{"formula": "La2YC3O9F3", "sg": "Amm2", "xc": "r²SCAN", "ρ [g/cc]": 4.674, "⟨d_NN⟩ [angstrom]": 1.619, "unit-cell edge length a [angstrom]": 4.878, "b [angstrom]": 12.25, "c [angstrom]": 7.179, "La–neighbour distance averaged over the 11 closest atoms [angstrom]": 2.612}
{"formula": "TiCrNiAl", "sg": "F-43m, No. 216", "case": "[001] axis strained uniaxially by -2.4%", "xc": "WC", "net spin moment [μ_B/atom]": 0.37}
{"formula": "Ba4MgIn", "sg": "P4/mmm, No. 123", "xc": "SevenNet-0 (machine-learned potential)", "average volume per atom [Å3/atom]": 48.3}
{"formula": "Al7PSb6", "sg": "I-4m2", "xc": "PET-OMAD-S (machine-learned potential)", "remark": "without LO-TO splitting", "highest Γ-point phonon frequency [cm-1]": 374}
{"formula": "Cd2Hg2ZnS5", "sg": "Cm, No. 8", "xc": "HSE06", "calculated bandgap [eV]": 1.45}
{"formula": "CuBiZrS4", "sg": "Imma, No. 74", "xc": "SevenNet-0 (machine-learned potential)", "lowest zone-center optical phonon frequency (negative if imaginary) [cm-1]": 33.40}
{"formula": "antiperovskite Y3TlC", "sg": "Pm-3m, No. 221", "xc": "GGA-PBEsol", "average volume per atom [Å3/atom]": 23.0}
{"formula": "TiPdGe", "sg": "P63/mmc, No. 194", "xc": "r²SCAN", "ħω_p (directional average) [eV]": 4.871, "in-plane Drude plasma frequency [eV]": 3.245, "Drude ħω_p (c-axis component) [eV]": 7.079, "direction-averaged ρλ [10⁻¹⁶ Ω m²]": 9.069, "resistivity–mean free path product in the basal plane [10⁻¹⁶ Ω m²]": 21.92, "(ρλ)_c [10⁻¹⁶ Ω m²]": 4.175}
{"formula": "AgHf2Ti", "sg": "P4/mmm, No. 123", "xc": "GGA-PBEsol", "lowest zone-center optical phonon frequency (negative if imaginary) [cm-1]": 90.89}
{"formula": "B2PAs", "sg": "I-42d, No. 122", "xc": "r²SCAN", "Debye characteristic temperature from elastic data [K]": 853.0}
{"formula": "BaRaCaWO6", "sg": "F-43m", "xc": "GGA-PBEsol", "E_form [eV per atom]": -2.89}
{"formula": "LiCa2AgBr6", "sg": "R3, No. 146", "case": "[1-100] axis strained uniaxially by +1.5%", "xc": "r²SCAN", "average volume per atom [Å3/atom]": 29.0}
{"formula": "ScC2", "sg": "P6/mmm, No. 191", "xc": "r²SCAN", "density of states N(E) averaged over approximately E_F ± 0.2 eV [states/eV per atom]": 0.332, "average Fermi velocity [10⁵ m/s]": 6.683}
{"formula": "V2Cr3", "sg": "I4/mmm, No. 139", "case": "(110) biaxial strain, ε_∥ = +1%, ε_⊥ = 0", "xc": "r²SCAN", "lowest zone-center optical phonon frequency (negative if imaginary) [cm-1]": 123.2}
{"formula": "Al4NP2Sb", "sg": "P-4m2, No. 115", "case": "-1.6% equibiaxial strain in (110)", "xc": "HSE06", "average volume per atom [Å3/atom]": 18.6}
{"formula": "CaYIr2Al", "sg": "C2, No. 5", "xc": "MACE-MPA-0 (machine-learned potential)", "average volume per atom [Å3/atom]": 20.4}